LaRuIn (space group C2/m) by r2SCAN → Bader partial charge averaged over La sites 1.18 e, Bader partial charge averaged over Ru sites -0.98 e, Bader partial charge averaged over In sites -0.20 e
Rh5AgIn4 (space group P4/mmm) by r2SCAN → Bader partial charge averaged over Rh sites -0.57 e, Bader partial charge averaged over Ag sites 0.02 e, Bader partial charge averaged over In sites 0.71 e
Ca3LaPt8 (space group P3m1) by r2SCAN → Bader partial charge averaged over Ca sites 1.41 e, Bader partial charge averaged over La sites 1.59 e, Bader partial charge averaged over Pt sites -0.73 e
La5PdGa4 (space group P4/mmm) by r2SCAN → Bader partial charge averaged over La sites 1.24 e, Bader partial charge averaged over Pd sites -1.43 e, Bader partial charge averaged over Ga sites -1.19 e